V₈Ru (I4/mmm), (101) slab, thickness t = 5.6 Å
functional: HISS
remark: doubtful: it includes the strain energy of another functional's geometry
surface energy σ: 3.05 J m⁻²

In3BiTe (P21/m), (010) surface, 4.7 Å film
functional: DFT (PBEsol)
surface energy σ: 0.26 J m⁻²